At the r2SCAN+rVV10 level, rock-salt barium telluride in Fm-3m, no. 225 shows a heat of formation of -2.11 eV per atom. Experimentally, it has a formation enthalpy of -269.6 kJ/mol.